First-principles data

Compound	Space group	Functional	Result
NiSnSe	Pca21	DFT (r2SCAN)	interband contribution to ε_2 at 0.5 eV 8.4; interband contribution to ε_2 at 0.75 eV 21; interband contribution to ε_2 at 1 eV 22; interband contribution to ε_2 at 1.25 eV 23; interband contribution to ε_2 at 1.5 eV 29; interband contribution to ε_2 at 2 eV 31
MgHgS2	I-42d	DFT (r2SCAN)	B_0 59 GPa
VF4	C2/m	hybrid DFT (HSE06)	calculated direct band gap 4.17 eV
CaY3	P-6m2	DFT (r2SCAN)	net spin moment 0.06 μ_B/atom
CaAu8	I4/mmm	DFT (r2SCAN)	real permittivity ε′ at 633 nm -13; Im(ε) at 633 nm 8.1
TiMoIr6	P-6m2	DFT (r2SCAN)	principal component of the electric field gradient at the titanium site -1.42 ×10²¹ V/m²; η of the EFG at Ti 0.00; magnitude of the Ti quadrupole coupling constant 8.49 MHz; highest-frequency Ti NQR line 1.82 MHz; principal component of the electric field gradient at the molybdenum site -2.80 ×10²¹ V/m²; η of the EFG at Mo 0.00
Li2NbVOs2Ge2	P-4m2	DFT (r2SCAN)	calculated band gap 0.18 eV
Fr3ZnH5	I4/mcm	hybrid DFT (HSE06)	calculated band gap 3.33 eV